Computed values

- tetragonal TmNi₂P₂ (I4/mmm, tetragonal): DFT-r2SCAN unscreened plasma energy of free electrons 4.28 eV, least unscreened plasma energy over polarisations 4.07 eV, lowest plasmon 19.03 eV, sunlight absorbed by an opaque piece 48 %, daylight through a 10 nm film 34 %, width of hyperbolic range 0.00 eV
- monoclinic La₂Cu₇Ga₃ (P2/m, monoclinic): DFT-r2SCAN unscreened plasma energy of free electrons 4.60 eV, least unscreened plasma energy over polarisations 4.16 eV, lowest plasmon 13.53 eV, plasmonic quality −ε1/ε2 at 633 nm 0.50, sunlight absorbed by an opaque piece 36 %, daylight through a 10 nm film 32 %
- monoclinic La₂C₂Se (C2/c, monoclinic): DFT-r2SCAN unscreened plasma energy of free electrons 1.85 eV, least unscreened plasma energy over polarisations 0.84 eV, lowest plasmon 2.31 eV, width of clear window above plasmon 0.00 eV, plasmonic quality −ε1/ε2 at 633 nm 0.27, sunlight absorbed by an opaque piece 54 %
- rhombohedral CuAu₂Zn₄ (R3̄m, rhombohedral): DFT-r2SCAN unscreened plasma energy of free electrons 7.52 eV, least unscreened plasma energy over polarisations 6.46 eV, lowest plasmon 10.70 eV, plasmonic quality −ε1/ε2 at 633 nm 2.9, sunlight absorbed by an opaque piece 18 %, daylight through a 10 nm film 40 %
- tetragonal Ni₅Ga₂Sn (I4/mmm, tetragonal): DFT-r2SCAN unscreened plasma energy of free electrons 4.47 eV, least unscreened plasma energy over polarisations 4.24 eV, lowest plasmon 16.88 eV, plasmonic quality −ε1/ε2 at 633 nm 0.50, sunlight absorbed by an opaque piece 38 %, daylight through a 10 nm film 34 %
- Ti6AuAs2 (P-62m): DFT-r2SCAN unscreened plasma energy of free electrons 2.90 eV, least unscreened plasma energy over polarisations 1.84 eV, lowest plasmon 17.67 eV, plasmonic quality −ε1/ε2 at 633 nm 0.15, sunlight absorbed by an opaque piece 42 %, daylight through a 10 nm film 24 %
- tetragonal Zr₅Co₂Rh (I4/mcm, tetragonal): DFT-r2SCAN unscreened plasma energy of free electrons 2.42 eV, lowest plasmon 16.37 eV, plasmonic quality −ε1/ε2 at 633 nm 0.14, sunlight absorbed by an opaque piece 37 %, daylight through a 10 nm film 19 %, width of hyperbolic range 0.00 eV
- TiNb2Ge6 (C222): DFT-r2SCAN unscreened plasma energy of free electrons 3.67 eV, least unscreened plasma energy over polarisations 3.50 eV, lowest plasmon 19.13 eV, sunlight absorbed by an opaque piece 44 %, daylight through a 10 nm film 13 %, width of hyperbolic range 0.00 eV